compound	system	method	remark	result
unsupported (110) slab of rutile SnO₂ (space group P42/mnm) containing 6 cation layers	2×1 lateral cell (43 Å²), no adsorbates, 2 substitutional Ga at Sn sites and 1 V_O, dopants in the subsurface cation layer	PBEsol on r2SCAN+rVV10 geometries	not checked against measurements	solution energy (taking up β-Ga2O3 and giving off rutile SnO2) 0.819 eV per Ga; Δ(E_vac,near − E_vac,far) on doping (faces near to and far from the dopants) 0.01 eV
freestanding ZnO thin film with (10-10) orientation and 6 cation layers derived from the wurtzite structure (P63mc)	2×1, no adsorbates, 1 Ga_Zn + 1 N_O / 34 Å², dopants in cation layer 2 counted from the surface	PBEsol on r2SCAN+rVV10 geometries	not checked against measurements	solution energy (taking up β-Ga2O3 and NH3 and giving off wurtzite ZnO and H2O) 1.116 eV per Ga; Δ(E_vac,near − E_vac,far) on doping (faces near to and far from the dopants) -0.14 eV